Calculated properties

a-InGaZnO4, O atom (bonded to 3 In; 3.61 Å from the defect) at an O vacancy (charge +2; the missing O was bonded to 2 In and 1 Ga; nearest metals Ga at 2.4 Å, In at 2.5 Å, In at 2.5 Å, Ga at 3.0 Å and Zn at 3.1 Å)
functional: HSE06 on r2SCAN geometries
remark: such values missed their lab check; a learned potential made the glass
¹⁷O QCC (C_Q): 5.42 MHz